Simulation summary

Task: estimate the rev-vdW-DF2 result for an ordered monolayer of the carboxylic acid C7H6O2 (R-COOH → RCOO* + ½ H2, R = phenyl) on clean Ir(111) single-crystal surface (3.93 molecules/nm², 2 per cell).
Answer: avg. no. of bonds to substrate 2 per molecule and average adsorbate–substrate bond length d(O–Ir) 2.09 Å

Q: What does rev-vdW-DF2 give for an ordered monolayer of the thiol C12H10S (R-SH → RS* + H*, R = biphenyl-4-yl, H* on a surface anion) on bare rutile SnO2(110) (3.11 molecules/nm², 2 per cell) (remark: sensitive to the slab's thickness)?
A: The avg. no. of bonds to substrate is 1 per molecule and the average adsorbate–substrate bond length d(S–Sn) is 2.54 Å.